First-principles data

Task: estimate the LAK on r²SCAN geometries result for an O atom (bonded to 1 In and 2 Ga; 3.33 Å from the defect) at an O vacancy (charge 0; the missing O was bonded to 1 In and 3 Ga; nearest metals Ga at 1.6 Å, Ga at 1.7 Å, Ga at 2.3 Å, In at 2.7 Å and Ga at 3.2 Å) in amorphous InGaO_x (In/Ga = 1/2) (remark: such values missed their lab check; a learned potential made the glass).
Answer: ¹⁷O quadrupole coupling C_Q (eQV_zz/h) 4.59 MHz

Task: estimate the HSE06 on r²SCAN geometries result for an O atom (bonded to 1 In and 3 Zn; 2.71 Å from the defect) at interstitial H (charge +1; as a hydroxyl; nearest metals Zn at 2.5 Å, In at 2.6 Å, Zn at 2.6 Å, Zn at 2.6 Å and In at 3.0 Å) in amorphous In-Zn oxide (In:Zn = 1:2) (remark: such values missed their lab check; a learned potential made the glass; includes a lasting rearrangement of the glass).
Answer: ¹⁷O quadrupole coupling C_Q (eQV_zz/h) 3.32 MHz

Task: estimate the LAK on r²SCAN geometries result for an O atom (bonded to 2 Ga and 1 Zn; 3.69 Å from the defect) at interstitial H (charge -1; as a hydroxyl; nearest metals Ga at 2.3 Å, Ga at 2.5 Å, Ga at 2.5 Å, Zn at 3.0 Å and Zn at 3.5 Å) in amorphous GaZnO_x (Ga/Zn = 1/2) (remark: such values missed their lab check; a learned potential made the glass; metals trap two of the electrons, and in HSE06 such forms are almost never as stable as charge +1).
Answer: ¹⁷O quadrupole coupling C_Q (eQV_zz/h) 5.48 MHz

Task: estimate the LAK on r²SCAN geometries result for an O atom (bonded to 3 Ga; 3.05 Å from the defect) at an O vacancy (charge +2; the missing O was bonded to 3 Ga; nearest metals Ga at 2.4 Å, Ga at 2.5 Å, Ga at 2.7 Å, Ga at 3.1 Å and Ga at 3.7 Å) in amorphous Ga2O3 (remark: such values missed their lab check; a learned potential made the glass; includes a lasting rearrangement of the glass).
Answer: ¹⁷O quadrupole coupling C_Q (eQV_zz/h) 5.49 MHz

Q: What does LAK on r²SCAN geometries give for an O atom (bonded to 2 In and 2 Ga; 2.80 Å from the defect) at an O vacancy (charge +2; the missing O was bonded to 1 In and 2 Ga; nearest metals In at 1.8 Å, Ga at 2.2 Å, Ga at 2.5 Å, In at 3.2 Å and Ga at 3.5 Å) in amorphous In-Ga-Zn oxide (In:Ga:Zn = 1:4:1) (remark: such values missed their lab check; a learned potential made the glass; includes a lasting rearrangement of the glass)?
A: The ¹⁷O quadrupole coupling C_Q (eQV_zz/h) is 4.53 MHz.

Q: What does LAK on r²SCAN geometries give for an O atom (bonded to 1 In and 2 Ga; 3.85 Å from the defect) at an O vacancy holding two H (charge 0; as two H on metals; the missing O was bonded to 4 In; nearest metals In at 2.2 Å, In at 2.2 Å, In at 2.3 Å, In at 2.4 Å and Ga at 3.7 Å) in amorphous In-Ga oxide (In:Ga = 2:1) (remark: such values missed their lab check; a learned potential made the glass)?
A: The ¹⁷O quadrupole coupling C_Q (eQV_zz/h) is 4.22 MHz.

Q: What does DFT (r2SCAN) give for an O atom (bonded to 3 Ga; 2.68 Å from the defect) at interstitial H (charge +1; as a hydroxyl; nearest metals Ga at 2.4 Å, Zn at 2.4 Å, Ga at 2.7 Å, Ga at 2.7 Å and Zn at 2.9 Å) in amorphous GaZnO_x (Ga/Zn = 1/1) (remark: such values missed their lab check; a learned potential made the glass; includes a lasting rearrangement of the glass)?
A: The ¹⁷O quadrupole coupling C_Q (eQV_zz/h) is 4.06 MHz and the EFG tensor asymmetry is 0.66.

Q: What does DFT (r2SCAN) give for an O atom (bonded to 2 In and 1 Ga; 3.21 Å from the defect) at interstitial H (charge -1; as H on metal; nearest metals In at 1.8 Å, In at 2.1 Å, In at 3.1 Å, Ga at 3.3 Å and Ga at 3.3 Å) in amorphous InGaO_x (In/Ga = 1/1) (remark: such values missed their lab check; a learned potential made the glass; usually not the lowest form at this charge; includes a lasting rearrangement of the glass)?
A: The ¹⁷O quadrupole coupling C_Q (eQV_zz/h) is 2.84 MHz and the EFG tensor asymmetry is 0.74.

Task: estimate the DFT (r2SCAN) result for an O atom (bonded to 3 Ga; 3.49 Å from the defect) at an O vacancy with one H 4.1 Å away (charge +1; as H on metal; the missing O was bonded to 3 Ga; the metals nearest to the vacant site are Ga at 2.2 Å, Ga at 2.6 Å, Ga at 2.9 Å, Ga at 3.1 Å and Ga at 3.1 Å) in amorphous InGaO_x (In/Ga = 1/5) (remark: such values missed their lab check; a learned potential made the glass).
Answer: ¹⁷O quadrupole coupling C_Q (eQV_zz/h) 6.44 MHz and EFG tensor asymmetry 0.54

Task: estimate the DFT (r2SCAN) result for an O atom (bonded to 2 Ga and 1 Zn; 2.97 Å from the defect) at an O vacancy with one H 2.8 Å away (charge -1; as H on metal; the missing O was bonded to 3 Ga; the metals nearest to the vacant site are Ga at 1.5 Å, Ga at 1.6 Å, Ga at 2.3 Å, Ga at 2.9 Å and Ga at 3.1 Å) in amorphous Ga-Zn oxide (Ga:Zn = 5:1) (remark: such values missed their lab check; a learned potential made the glass; metals trap two of the electrons).
Answer: ¹⁷O quadrupole coupling C_Q (eQV_zz/h) 6.33 MHz and EFG tensor asymmetry 0.54

Task: estimate the LAK on r²SCAN geometries result for an O atom (bonded to 3 In and 1 Zn; 3.93 Å from the defect) at interstitial H (charge +1; as a hydroxyl; nearest metals In at 2.6 Å, Ga at 2.7 Å, In at 2.7 Å, In at 2.8 Å and In at 2.8 Å) in amorphous multicomponent oxide with In, Ga and Zn cations in a mole ratio of 3:1:1 (remark: such values missed their lab check; a learned potential made the glass).
Answer: ¹⁷O quadrupole coupling C_Q (eQV_zz/h) -1.22 MHz

Q: What does LAK on r²SCAN geometries give for an O atom (bonded to 3 In; 1.73 Å from the defect) at an O vacancy holding two H (charge +2; as one H on metal and a hydroxyl; the missing O was bonded to 3 In; nearest metals In at 1.9 Å, In at 2.2 Å, In at 2.7 Å, In at 3.1 Å and In at 3.3 Å) in amorphous InZnO_x (In/Zn = 5/1) (remark: such values missed their lab check; a learned potential made the glass)?
A: The ¹⁷O quadrupole coupling C_Q (eQV_zz/h) is 3.13 MHz.

Task: estimate the DFT (r2SCAN) result for an O atom (bonded to 3 In and 1 Zn; to 3 In and 2 Zn without the defect; 1.50 Å from the defect) at an O vacancy (charge +2; the missing O was bonded to 2 In, 1 Ga and 1 Zn; nearest metals Ga at 2.0 Å, In at 2.1 Å, Zn at 2.2 Å, In at 2.2 Å and In at 3.4 Å) in amorphous In-Ga-Zn oxide (In:Ga:Zn = 3:2:1) (remark: such values missed their lab check; a learned potential made the glass; the sign means little, as η is near 1).
Answer: ¹⁷O quadrupole coupling C_Q (eQV_zz/h) -2.76 MHz and EFG tensor asymmetry 0.90

Task: estimate the r²SCAN with semicore states result for an O atom (bonded to 2 In and 2 Zn at 1.93 to 2.44 Å) in amorphous InZnO_x (In/Zn = 1/3) (pristine structure from quench run 6) (remark: such values missed their lab check; a learned potential made the glass).
Answer: ¹⁷O quadrupole coupling C_Q (eQV_zz/h) 3.57 MHz

Q: What does DFT (r2SCAN) give for an O atom (neighbours In at 2.10 Å (which has 5 O), In at 2.13 Å (4 O), In at 2.19 Å (6 O), In at 2.27 Å (7 O); 2.68 Å from the defect) at an O vacancy holding one H (charge +1; as H on metal; the missing O was bonded to 4 In; nearest metals In at 1.9 Å, In at 2.3 Å, In at 2.6 Å, In at 2.8 Å and In at 3.3 Å) in amorphous InGaO_x (In/Ga = 3/1) (remark: such values missed their lab check; a learned potential made the glass)?
A: The ¹⁷O quadrupole coupling C_Q (eQV_zz/h) is 0.93 MHz and the EFG tensor asymmetry is 0.67.

Task: estimate the LAK on r²SCAN geometries result for an O atom (bonded to 3 In and 1 Zn; 3.64 Å from the defect) at interstitial H (charge -1; as a hydroxyl; nearest metals Zn at 2.3 Å, In at 2.5 Å, Zn at 2.5 Å, Zn at 2.7 Å and In at 3.0 Å) in amorphous InZnO_x (In/Zn = 1/1) (remark: such values missed their lab check; a learned potential made the glass; it may ionize in a larger cell; metals trap two of the electrons, and in HSE06 such forms are almost never as stable as charge +1; includes a lasting rearrangement of the glass; the sign means little, as η is near 1).
Answer: ¹⁷O quadrupole coupling C_Q (eQV_zz/h) 1.57 MHz